{"compound": "polar o-phase (Pca21) Hf0.5Zr0.5O2 (011) film with 8 layers of metal ions and vacuum on both sides", "system": "P along c, Hf and Zr ordered on alternate planes, 1 NH substituted for as many O per 37 Å² on each face", "method": "LDA on r2SCAN+rVV10 geometries", "remark": "not checked against measurements; includes the effect of the field from its faces' net charge; it may have no barrier to the lower form; only metastable", "area-normalized excess energy ΔE/2A (average of both faces, relative to the crystal and free NH3 and H2O at 0 K) [J/m2]": 2.288, "relative energy (references: monoclinic P21/c bulk, free NH3 and free H2O, 0 K) [meV per cation]": 712.5}
{"compound": "polar o-phase (Pca21) ZrO2 (101) film with 8 layers of metal ions and vacuum on both sides", "system": "polar axis along c, 1 HF adsorbed on each surface per 37 Å² cell", "method": "r2SCAN+rVV10", "remark": "not checked against measurements; includes the effect of the field from its faces' net charge; it may have no barrier to the lower form; only metastable", "surface excess energy per unit area relative to the parent crystal and gaseous HF at 0 K, averaged over both sides [J/m2]": 0.909, "relative energy (references: bulk monoclinic P21/c and free HF, 0 K) [meV per cation]": 297.8, "energy relative to the most stable structure found for this film [meV per cation]": 43}